Simulation summary

Li₂TlYBr₆ (R3)
functional: r2SCAN + spin-orbit coupling
spin-splitting energy ΔE (VB): 17 meV
conduction-electron spin splitting: 280 meV